Simulation summary

formula  case  functional  remark  ΔE$_a$,app (covered − clean), with gas-phase reference states [eV]
reaction of adsorbed MoO$_2$Br$_2$ with adsorbed H to give adsorbed MoO$_2$Br and adsorbed HBr on Mo(110) pre-covered with 10.7 H atoms per nm²  slab area 1.12 × 10⁻¹⁴ cm² per cell  r2SCAN+rVV10//rev-vdW-DF2  the same calculation in rev-vdW-DF2 missed its lab check on clean surfaces' barriers; only an estimate, as no saddle converged; the clean surface's value is doubtful  2.06